First-principles data

crystal & symmetry & method & remark & E_form [eV per atom] \\
\hline
hexagonal Al3Cu2PtZr3 & P-62m & rMS-RPBEl & - & -0.70 \\
SrRhSi3 & I4mm & OFR2 & - & -0.61 \\
hexagonal Zr3Lu & P-6m2 & DFT-HSE06 & - & 0.03 \\
trigonal Na6OPo2 & P-3m1 & DFT-r2SCAN & - & -1.09 \\
tetragonal ordered IrIn0.5Ga0.5 & P4/mmm & DFT-HSE06 & - & -0.41 \\
monoclinic Sc4S7O & Cm & DFT-r2SCAN & - & -1.88 \\
orthorhombic Cd3Sn2SSe4 & Imm2 & DFT-r2SCAN & - & -0.59 \\
K3RbLi2Bi2 & Pm & DFT-HSE06 & - & -0.49 \\
monoclinic PbNaCl3 & Pm & DFT-r2SCAN & - & -1.62 \\
Ba2Cu2ZnO2Se2 & I4/mmm & DFT-PBEsol & - & -1.44 \\
TaNbMn & Ima2 & DFT-HSE06 & - & 0.63 \\
triclinic ordered Mg0.25Zn0.75SnAs2 & P1 & r2SCAN+rVV10 & - & -0.27 \\
hexagonal Cd2MgSe3 & P63mc & DFT-PBEsol & - & -0.78 \\
monoclinic ordered K2Sn0.5Ge0.5SeTe & Pm & DFT (LDA) & - & -0.80 \\
hexagonal Ti2TaN3 & P63mc & vdW-DF-cx & doubtful: it includes the strain energy of another functional's geometry & -1.27 \\
Co2NiSn3 & C2/m & rVV10 & doubtful: it includes the strain energy of another functional's geometry & 0.15 \\
monoclinic InAsS & P21/m & DFT-r2SCAN & - & -0.46 \\
La2Au3Zn & Pmm2 & vdW-DF-C09 & doubtful: it includes the strain energy of another functional's geometry & -0.68 \\
monoclinic ordered Na0.5Rb0.5BiSe2 & C2 & DFT-PBEsol & - & -0.65 \\
rhombohedral PtCo3Ca2 & R-3m & DFT-PBEsol & - & -0.18 \\
monoclinic ordered MgAs0.5P1.5 & C2 & SCAN+rVV10 & - & -0.43 \\
tetragonal KMg4SbBi2 & P4/mmm & DFT-r2SCAN & - & -0.51 \\
MnCoNiZn & F-43m & DFT-PBEsol & - & -0.08 \\
orthorhombic TiNbTa2N4 & Pmm2 & DFT-HSE06 & - & -1.32 \\